First-principles data

- ScZr2Zn6 (space group P6/mmm), (10-10) surface, 6.4 Å film: DFT-PBEsol N(E) within ~0.2 eV of EF 0.921 states/eV per atom
- orthorhombic RhIr2Fe (space group No. 25): DFT-HSE06 (remark: not the ground state) magnetic moment 0.93 Bohr magnetons per atom
- trigonal Pt3TaSe8 (space group No. 164), neutral missing selenium atom (site 2 of 4), 36-atom cell, μi = μi(pure element): PET-OMAD-S (machine-learned potential) (remark: doubtful: it includes the strain energy of another functional's geometry) E_f 1.86 eV
- tetragonal NbTa4Hf2C7 (space group No. 107): DFT-PBEsol bulk modulus K 313 GPa
- Nb2PdSi2 (space group P4/mbm): r2SCAN+SOC N(E) within ~0.2 eV of EF 0.535 states/eV per atom
- HfCoNiIn (space group F-43m), (110) surface, 4.4 Å film: DFT-r2SCAN (remark: doubtful) WF 4.19 eV
- beta-PbO2(001) (space group No. 136), 3.4 Å thick layer: DFT-r2SCAN IP 8.22 eV
- monoclinic SiSe2 (space group No. 14), silicon-site palladium (site 2 of 2), 1/8 substitution: PET-OMat-S+D3(BJ) (machine-learned potential) substitutional energy 2.03 eV